First-principles data

HfSiO4 in I41/amd, B on Si's site next to B on Si's site, charge -1, spin 1/2, about C1 symmetry, nucleus: Hf with 8 O at 2.08 to 2.37 Å, 2.32 Å from the atom with the most spin
functional: PBEsol on HSE06 geometries
remark: this charge is never the stable one
atomic spin population (Voronoi partitioning): -0.010 electrons

4H-silicon carbide, Si(C)-O(i) complex, 4H polytype, charge -1, spin 1/2, on the hexagonal site of C, about Cs symmetry, nucleus: C with 4 Si at 1.88 to 1.89 Å, 3.22 Å from the atom with the most spin
functional: r²SCAN on HSE06 geometries
remark: this charge is never the stable one
atomic spin population (Voronoi partitioning): 0.047 electrons

monoclinic ZrO2 in P21/c, Mn on Zr's site, charge +2, spin 1/2, about C1 symmetry, nucleus: Mn with 6 O at 1.84 to 2.00 Å, part of the defect and with the most spin
functional: HSE06
remark: the ground state is unsure; may be spin-contaminated
atomic spin population (Voronoi partitioning): 3.013 electrons
atomic s spin population ρs (PAW sphere): 0.020 electrons
PAW-sphere p spin population of the atom: 0.035 electrons
integrated d spin density inside the atomic PAW sphere: 2.963 electrons

monoclinic HfO2 in P21/c, Si on Hf's site next to Sr on Hf's site, charge -1, spin 1/2, about C1 symmetry, nucleus: Hf with 7 O at 2.05 to 2.23 Å, 2.16 Å from the atom with the most spin
functional: HSE06
remark: this charge is never the stable one
atomic spin population (Voronoi partitioning): -0.005 electrons
integrated d spin density inside the atomic PAW sphere: -0.005 electrons

HfZrO4 in Pc, C on O's site next to Sc on Hf's site, polar orthorhombic phase, Hf and Zr in alternate (001) planes, charge +2, spin 1/2, on the O site with 1 Hf and 2 Zr at a mean 2.11 Å, about C1 symmetry, nucleus: Hf with 7 O at 2.02 to 2.30 Å and 1 C at 2.66 Å, 2.66 Å from the atom with the most spin
functional: HSE06
atomic spin population (Voronoi partitioning): 0.000 electrons
integrated d spin density inside the atomic PAW sphere: -0.001 electrons

α-quartz silica, Hf(Si)-O(i) complex, charge +2, spin 1, about C1 symmetry, nucleus: Si with 4 O at 1.56 to 1.90 Å, 2.73 Å from the atom with the most spin
functional: DD-PBE0 on HSE06 geometries
atomic spin population (Voronoi partitioning): 0.021 electrons

diamond cubic silicon, W(Si), charge -1, spin 1/2, about D2d symmetry, nucleus: Si with 4 Si at 2.35 to 2.36 Å, 3.88 Å from the atom with the most spin, mean of 8 alike
functional: PBEsol on HSE06 geometries
atomic spin population (Voronoi partitioning): 0.006 electrons

cubic gallium phosphide, Mg(Ga)-Zn(Ga) complex, charge -1, spin 1/2, about Cs symmetry, nucleus: P with 2 Ga at 2.32 Å, 1 Zn at 2.36 Å and 1 Mg at 2.52 Å, with the most spin
functional: HSE06
remark: probably depends on the cell's size
atomic spin population (Voronoi partitioning): 0.306 electrons
atomic s spin population ρs (PAW sphere): 0.006 electrons
PAW-sphere p spin population of the atom: 0.179 electrons
integrated d spin density inside the atomic PAW sphere: 0.001 electrons

zincblende SiGe in F-43m, #216, Cr(i), an ordered alloy, charge +1, spin 5/2, about Td symmetry, nucleus: Si with 4 Ge at 2.39 to 2.47 Å and 1 Cr at 2.51 Å, 2.51 Å from the atom with the most spin, mean of 4 alike
functional: r²SCAN on HSE06 geometries
atomic spin population (Voronoi partitioning): 0.089 electrons

diamond-cubic germanium in Fd-3m, #227, Ru(Ge), at the measured lattice, charge -1, spin 1/2, about C3v symmetry, nucleus: Ge with 4 Ge at 2.45 Å, 4.08 Å from the atom with the most spin, mean of 3 alike
functional: DD-PBE0 on HSE06 geometries
remark: sensitive to the k-mesh
atomic spin population (Voronoi partitioning): 0.031 electrons

wurtzite gallium nitride, Mn(Ga)-S(N) complex, charge +1, spin 2, about Cs symmetry, nucleus: Ga with 4 N at 1.94 to 1.98 Å, 3.13 Å from the atom with the most spin, mean of 2 alike
functional: DD-PBE0 on HSE06 geometries
atomic spin population (Voronoi partitioning): 0.004 electrons

C (carbon) in Fd-3m, #227, Mg(C)-H(i) complex, charge 0, spin 1/2, about Cs symmetry, nucleus: C with 4 C at 1.52 to 1.55 Å, 2.27 Å from the atom with the most spin, mean of 4 alike
functional: r²SCAN on HSE06 geometries
atomic spin population (Voronoi partitioning): 0.029 electrons

alpha-alumina, F(O)-La(Al) complex, charge 0, spin 1/2, about C1 symmetry, nucleus: F with 1 Al at 1.75 Å and 1 La at 2.22 Å, part of the defect, 2.72 Å from the atom with the most spin
functional: PBEsol on HSE06 geometries
remark: this charge is never the stable one
atomic spin population (Voronoi partitioning): 0.118 electrons

zinc-blende GaAs in F-43m, Pd on Ga's site, charge -1, spin 1, about C3v symmetry, nucleus: Ga with 4 As at 2.41 to 2.47 Å, 3.95 Å from the atom with the most spin, mean of 3 alike
functional: HSE06
remark: the ground state is unsure; sensitive to the k-mesh
atomic spin population (Voronoi partitioning): 0.012 electrons
atomic s spin population ρs (PAW sphere): 0.004 electrons
PAW-sphere p spin population of the atom: 0.009 electrons
integrated d spin density inside the atomic PAW sphere: 0.001 electrons

rutile tin dioxide, In(Sn)-Sb(Sn) complex, charge +1, spin 1/2, about Cs symmetry, nucleus: Sn with 6 O at 2.05 to 2.08 Å, 4.77 Å from the atom with the most spin, mean of 2 alike
functional: DD-PBE0 on HSE06 geometries
atomic spin population (Voronoi partitioning): 0.000 electrons

wurtzite AlN in P63mc, B on Al's site next to Sc on Al's site, charge -1, spin 1/2, about C1 symmetry, nucleus: Al with 4 N at 1.88 to 1.90 Å, 5.31 Å from the atom with the most spin
functional: HSE06
atomic spin population (Voronoi partitioning): 0.014 electrons
atomic s spin population ρs (PAW sphere): 0.006 electrons
PAW-sphere p spin population of the atom: 0.005 electrons
integrated d spin density inside the atomic PAW sphere: 0.001 electrons

beta-Ga2O3 in C2/m, N on O's site next to Sn on Ga's site, charge +1, spin 1/2, on the Ga site with 6 O at a mean 2.00 Å and the O site with 3 Ga at a mean 1.87 Å, about Cs symmetry, nucleus: Sn with 5 O at 2.03 to 2.11 Å and 1 N at 2.05 Å, part of the defect, 2.05 Å from the atom with the most spin
functional: r²SCAN on HSE06 geometries
atomic spin population (Voronoi partitioning): -0.004 electrons

periclase (magnesium oxide), B(Mg)-Sc(Mg) complex, charge -1, spin 1/2, about Cs symmetry, nucleus: Sc with 6 O at 2.05 to 2.41 Å and 1 B at 2.38 Å, part of the defect, 2.38 Å from the atom with the most spin
functional: HSE06
atomic spin population (Voronoi partitioning): 0.127 electrons
atomic s spin population ρs (PAW sphere): 0.002 electrons
PAW-sphere p spin population of the atom: 0.005 electrons
integrated d spin density inside the atomic PAW sphere: 0.122 electrons

rutile titanium dioxide in P42/mnm, #136, Re(Ti), charge 0, spin 3/2, about D2h symmetry, nucleus: Ti with 6 O at 1.93 to 1.99 Å, 3.57 Å from the atom with the most spin, mean of 4 alike
functional: PBEsol on HSE06 geometries
atomic spin population (Voronoi partitioning): 0.051 electrons

beta-silicon nitride in P63/m, #176, Hf(Si)-Mg(Si) complex, charge -1, spin 1/2, about Cs symmetry, nucleus: Si with 4 N at 1.69 to 1.72 Å, 1.69 Å from the atom with the most spin
functional: HSE06
atomic spin population (Voronoi partitioning): 0.009 electrons
atomic s spin population ρs (PAW sphere): -0.003 electrons
PAW-sphere p spin population of the atom: -0.006 electrons
integrated d spin density inside the atomic PAW sphere: 0.010 electrons